Computed values

Formula  Symmetry  Method  Result
gadolinium nickel boride (Gd3Ni7B2)  #194  DFT-r2SCAN  average Bader volume of Gd 16.1 Å³; average Bader volume of Ni 13.5 Å³; average Bader volume of B 8.1 Å³
manganese rhodium silicide (Mn2RhSi)  #119  DFT-r2SCAN  average Bader volume of Mn 10.8 Å³; average Bader volume of Rh 17.0 Å³; average Bader volume of Si 14.2 Å³
indium vanadium fluoride (In2VF4)  #139  r2SCAN+U  average Bader volume of In 26.5 Å³; average Bader volume of V 9.8 Å³; average Bader volume of F 13.9 Å³
Ca-Mg-Ni compound Ca3MgNi  #12  DFT-r2SCAN  average Bader volume of Ca 20.7 Å³; average Bader volume of Mg 59.3 Å³; average Bader volume of Ni 32.9 Å³
WNi6Ag  P4/mmm  DFT-r2SCAN  average Bader volume of W 13.2 Å³; average Bader volume of Ni 11.1 Å³; average Bader volume of Ag 14.7 Å³
strontium tellurate (SrTeO4)  #60  DFT-r2SCAN  average Bader volume of Sr 17.9 Å³; average Bader volume of Te 8.9 Å³; average Bader volume of O 16.5 Å³
Ti-Mn-Fe-Ga compound TiMnFeGa  #216  DFT-r2SCAN  average Bader volume of Ti 10.6 Å³; average Bader volume of Mn 13.8 Å³; average Bader volume of Fe 14.7 Å³; average Bader volume of Ga 15.6 Å³
Ba-Au-In compound Ba3Au4In7  #12  DFT-r2SCAN  average Bader volume of Ba 26.5 Å³; average Bader volume of Au 29.5 Å³; average Bader volume of In 25.2 Å³